crystal & symmetry & case & theory & remark & formation energy [eV] \\
\hline
rock-salt ZnO & - & neutral V$_\text{O}$, 32-site supercell, μ_Zn at the Zn-rich limit & DFT-PBEsol & doubtful & 1.4 \\
MgZn3O4 & Pm & neutral Zn vacancy (site 1 of 3), 32-atom cell, from the pure elements & MACE-MPA-0 (machine-learned potential) & - & 4.3 \\
Al5P2As3 & R3m & neutral Al-on-P antisite (site 2 of 2), 70-atom cell, from the pure elements & PET-OMat-S (machine-learned potential) & - & 3.8 \\
Ti$_{3}$W$_{3}$C$_{5}$ & Cm, #8 & neutral V$_\text{C}$ (site 2 of 3), pure-element reservoirs, 33-atom supercell & SevenNet-0 (machine-learned potential) & - & 0.7 \\
Ga$_{5}$PAs$_{4}$ & Cm, #8 & neutral V$_\text{As}$ (site 1 of 4), pure-element reservoirs, 30-atom supercell & PET-OMat-S+D3(BJ) (machine-learned potential) & - & 2.9 \\
B2 AgY & - & neutral Y$_\text{Ag}$, 32-site supercell, μ_Y at the Y-rich limit & DFT-r2SCAN & - & 1.2 \\
Li$_{2}$CuS$_{2}$ & P$\bar{4}$m2, #115 & neutral V$_\text{S}$, (001) biaxial strain ε = -1.5% (indexed on the ordered crystal's axes), 30 atoms per cell, elemental reference states & PBE+D3(BJ) & doubtful: it includes the strain energy of another functional's geometry & 1.4 \\
GeSiO$_{4}$ & Cmmm, #65 & neutral V$_\text{Ge}$, pure-element reservoirs, 24-atom supercell & DFT-PBEsol & - & 11.1 \\
TaNbO5 & Pm & neutral O vacancy (site 5 of 5), 28-atom cell, from the pure elements & LAK & doubtful: it includes the strain energy of another functional's geometry & 6.1 \\
tetragonal GeO$_{2}$ & - & neutral O$_\text{i}$, 48-site supercell, μ_Ge at the Ge-rich limit & DFT-PBEsol & - & 6.3 \\
TaHfC2 & P-6m2 & neutral C vacancy (next to 3 Hf and 2 Ta), 32-atom cell, from the pure elements & DFT-PBE & doubtful & 1.8 \\
tetragonal rutile SnO$_{2}$ & - & neutral H$_\text{i}$, in-plane strain: +3% biaxial, plane: (001), cell size: 24 atoms, μ_O at the O-rich limit & DFT-PBE & doubtful: it includes the strain energy of another functional's geometry & 0.5 \\
Zr$_{2}$CN & R$\bar{3}$m, #166 & neutral V$_\text{N}$, pure-element reservoirs, 28-atom supercell & DFT-PBEsol & - & 3.1 \\
Zr$_{3}$NbN$_{4}$ & I4/mmm, #139 & neutral V$_\text{Zr}$ (site 3 of 3), pure-element reservoirs, 32-atom supercell & DFT-PBE & doubtful & 2.8 \\
MoVS$_{2}$Se$_{2}$ & P$\bar{6}$m2, #187 & neutral S$_\text{Mo}$, pure-element reservoirs, 24-atom supercell & MACE-MPA-0 (machine-learned potential) & doubtful: it includes the strain energy of another functional's geometry & 5.4 \\
Cd$_{2}$SSe & P$\bar{4}$m2, #115 & neutral Se$_\text{S}$, referenced to the elemental phases, 32 atoms per supercell, biaxial ε$_{∥}$ = +1.5% in (001) & DFT-PBEsol & - & 0.1 \\